Computed values

Task: estimate the r2SCAN+rVV10 result for the reaction O-H* + SiMe3(NMe2) + MeNH2 → O-SiMe3* + HNMe2 + MeNH2 (first ligand exchange) on OH-terminated α-cristobalite SiO₂(101), 4.9 single SiOH/nm² (1.63 nm² cell) (remark: this method missed its lab check on barriers; a higher saddle may lie on the way; a lower path may exist).
Answer: activation barrier relative to the adsorbed state 1.09 eV, transition state energy with respect to the isolated reactants -0.72 eV and backward barrier from the adsorbed products 0.79 eV

Q: What does HSE06-D3(BJ)//r2SCAN+rVV10 give for the reaction Si-H* + HfCp(OMe)3 → Si-Hf(C5H5)(OMe)2* + MeOH (HfCp(OMe)3 = (cyclopentadienyl)trimethoxohafnium) on H/Si(100)-(2×1) at one H per dimer atom (1.18 nm² cell) (remark: r2SCAN+rVV10 missed its lab check on barriers)?
A: The activation energy from the adsorbed state is 1.05 eV and the TS energy relative to separated reactants is 0.36 eV.

Task: estimate the ωB97M-V//r2SCAN+rVV10 result for the reaction Hf(NMe2)4 → Hf(NMe2)3* + NMe2* (with further changes of bonds; Hf(NMe2)4 = tetrakis(dimethylamido)hafnium) on OH-covered m-HfO₂(-111) (terminal hydroxyls: 2.3 nm⁻², bridging hydroxyls: 2.3 nm⁻²) (1.31 nm² cell) (remark: r2SCAN+rVV10 missed its lab check on barriers).
Answer: activation energy from the adsorbed state 0.81 eV and TS energy relative to separated reactants -2.53 eV

Task: estimate the HSE06-D3(BJ)//r2SCAN+rVV10 result for the etch step (*C)3SiH + I(g) → (*C)3Si• + HI(g) (I• taking H) on 4H-SiC(0001), with one H on each top Si atom (0.98 nm² cell) (remark: this method missed its lab check on barriers; no saddle was found; on the hexagonally stacked one of this polytype's two terraces; semilocal DFT tends to lower or remove radicals' barriers).
Answer: activation barrier relative to the adsorbed reactants 1.06 eV